With DFT (r2SCAN), we obtain for MnFe$_{5}$Ni$_{6}$ (C2/m) a formation enthalpy of -0.11 eV/atom.

With rVV10, we obtain for a neutral Sn self-interstitial in Sn$_{2}$Se$_{3}$ (R$\bar{3}$m) (35-atom supercell) a D(E) averaged from about 0.4 eV below to about 0.4 eV above E$_{F}$ of 0.494 states/eV per atom.

Calculations on Mg$_{3}$Au$_{2}$Zn$_{4}$(010) (C2/m) (8.5-Å-thick slab) with r²SCAN+SOC (remark: doubtful: it includes the strain energy of another functional's geometry) yield a surface formation energy of 1.05 J m-2.

With r²SCAN+SOC, we obtain for S substituting for N (next to 3 Mo and 3 V) in TiVMo$_{2}$N$_{4}$ (P$\bar{6}$m2) (1 out of 16) a substitutional energy of 1.67 eV.

Calculations on a neutral Na vacancy in NaMoCl6 (R-3) (32-atom cell, from the pure elements) with DFT-PBEsol yield an E$_{f}$ of 3.02 eV.

With hybrid DFT (HSE06), we obtain for a (001) slab of RhPtPd$_{4}$ (≈13-Å-thick layer, indices in the ordered crystal's lattice basis) a D(E) averaged from about 0.2 eV below to about 0.2 eV above E$_{F}$ of 1.187 states/eV per atom.

With hybrid DFT (HSE06), we obtain for Co$_{2}$AgSn$_{4}$(10$\bar{1}$1) (R$\bar{3}$m) (3.6-Å-thick slab) a calculated band gap of 0.00 eV.

With SCAN+rVV10, we obtain for a neutral S vacancy (site 6 of 8) in TaNb$_{2}$WS$_{8}$ (R3m) (36-atom supercell) a D(E) averaged from about 0.4 eV below to about 0.4 eV above E$_{F}$ of 0.469 states/eV per atom.